Crystal & Symmetry & Functional & Result & lab value \\
\hline
Al4TeSe2S & No. 156 & PBE+D3(BJ) & cell parameter a 3.769 Å; c-axis lattice parameter 16.33 Å; mass per unit volume 3.517 g cm⁻³; ⟨d_NN⟩ 2.471 Å & - \\
trigonal elemental selenium & - & PBE+D3(BJ) & cell parameter a 4.061 Å; c-axis lattice parameter 5.133 Å; mass per unit volume 5.367 g cm⁻³; ⟨d_NN⟩ 2.444 Å; distance from selenium to the closest atom in its first coordination shell 2.444 Å; distance from Se to its farthest first-shell neighbor 2.444 Å & a = 4.36, c = 4.95 Å (gray, 298 K), density = 4.79 g/cm³ (α, blue, hexagonal, 293 K) \\